Calculated properties

compound, space group, case, functional, remark, formation energy from the elements [eV per atom], experimental value
orthorhombic LaYTe₆, "Amm2, orthorhombic", "atomically thin sheet, 1 layer thick", DFT-PBE, doubtful: it includes the strain energy of another functional's geometry, -1.0, -
HfO2, C2/m, -, MACE-MPA-0 (machine-learned potential), -, -3.7, HfO2 (phase not stated): formation enthalpy = -1113.7 kJ/mol
rhombohedral BiSbCr₂O₆, "R3, rhombohedral", -, DFT-PBE, -, -1.4, -
orthorhombic In₄P₂AsSb, "Pmm2, orthorhombic", -, PET-MAD-S 1.6+D3(BJ) (machine-learned potential), -, -0.3, -
trigonal Ta₂NbN₃, "P3, trigonal", -, DFT (r2SCAN), doubtful: it includes the strain energy of another functional's geometry, -1.3, -
Lu2FeNi3B4C2, C222, -, DFT (LDA), -, -0.6, -
tetragonal NbTe₄, "P4/mcc, tetragonal", -, DFT-PBE, -, -0.3, -
ZrTiTe4, P2/m, "sheet, 1 layer", DFT (LDA), doubtful: it includes the strain energy of another functional's geometry, -0.7, -
monoclinic HfTaSn₂S₈, "P2/m, monoclinic", -, PET-OMat-S (machine-learned potential), doubtful: it includes the strain energy of another functional's geometry, -0.8, -
rhombohedral GeIn₂Te₄, "R3̄m, rhombohedral", "atomically thin sheet, 1 layer thick", r2SCAN+rVV10, -, -0.2, -
rhombohedral TaS₂, "R3̄m, rhombohedral", "atomically thin sheet, 1 layer thick", DFT (LDA), doubtful: it includes the strain energy of another functional's geometry, -1.2, -
tetragonal In₅PAs₄, "I4̄m2, tetragonal", -, DFT-PBEsol, -, -0.2, -
monoclinic InSe, -, "atomically thin sheet, 1 layer thick", PET-OMAD-S+D3(BJ) (machine-learned potential), -, -0.2, -
rhombohedral In₄GaAs₂Sb₃, "R3m, rhombohedral", -, revPBE+D3(BJ), doubtful: it includes the strain energy of another functional's geometry, 0.0, -
tetragonal LaSnPb₂, "P4/mmm, tetragonal", -, DFT-PBE, -, -0.5, -
hexagonal HfZr₅N₆, "P6̄m2, hexagonal", -, LAK, -, -1.8, -
trigonal FeCoNi, "P3m1, trigonal", -, DFT-PBEsol, -, 0.0, -
tetragonal KZnBi, "P4/nmm, tetragonal", -, DFT (LDA), doubtful: it includes the strain energy of another functional's geometry, -0.3, -
Fe2P-type Pd₂Ge, -, -, DFT (r2SCAN), doubtful: it includes the strain energy of another functional's geometry, -0.5, -
Al4SnSiO10, Amm2, -, SevenNet-0 (machine-learned potential), -, -2.7, -
cubic SnS₂, "Fd3̄m, cubic", -, PBE+D3, doubtful: it includes the strain energy of another functional's geometry, -0.5, SnS2 (P-3m1): formation enthalpy = -167 kJ/mol (298 K)
tetragonal CaWO₄, "I4₁/a, tetragonal", -, DFT-PBE, -, -2.6, formation enthalpy = -387 kcal/mol (298 K)
MoV4Si3, I4/mcm, -, revTPSS, doubtful: it includes the strain energy of another functional's geometry, -0.6, -
Ir5Co3Al8, Amm2, -, DFT (LDA), -, -0.9, -
rhombohedral MnBi₂Te₄, "R3̄m, rhombohedral", -, optB88-vdW, doubtful: it includes the strain energy of another functional's geometry, -0.2, -
rhombohedral MgZnO₂, "R3̄m, rhombohedral", -, DFT-PBE, -, -2.0, -
FeB-type TiSi, Pnma, -, DFT-PBE, -, -0.8, "formation enthalpy = -39.2 kcal/mol, or -0.85 eV/atom (298 K)"
orthorhombic CoNiB, "Fmmm, orthorhombic", -, SevenNet-0 (machine-learned potential), -, -0.3, -
rhombohedral GaS, "R3̄m, rhombohedral", "atomically thin sheet, 1 layer thick", PBE+D4, doubtful: it includes the strain energy of another functional's geometry, -0.7, -
orthorhombic BaSrSi₄, "C222₁, orthorhombic", -, PET-MAD-S 1.6 (machine-learned potential), -, -0.4, -
monoclinic K₄Na₄Si₃GeAs₈, "C2, monoclinic", -, DFT (LDA), doubtful: it includes the strain energy of another functional's geometry, -0.4, -
tetragonal Ta₂Te, "P4/nmm, tetragonal", -, rev-vdW-DF2, -, -0.2, -